First-principles data

a bilayer of GaSe-type GaInS2 (S-In-Ga-S from the bottom) on GaSe midway between AbbA BccB and AbbA CaaC stacking (sites lettered from the bottom, anions in capitals, strained to a common lattice) was studied in r2SCAN+rVV10 (remark: not checked against measurements), where its energy relative to AbbA BccB stacking equals 13.17 meV per unit cell, its interlayer spacing between the facing atomic planes equals 3.303 Å and its electrostatic potential step (vacuum above minus below) equals 331.4 mV.
Within DFT (LDA), a bilayer of GaSe-type In2SSe (Se-In-In-S from the bottom) on GaSe-type In2SSe (S-In-In-Se from the bottom) midway between AbbA BccB and AbbA CaaC stacking (site order: bottom to top, uppercase = anion) (remark: not checked against measurements) is found to have an energy relative to AbbA BccB stacking of 18.55 meV per unit cell and an interlayer spacing between the facing atomic planes of 3.043 Å.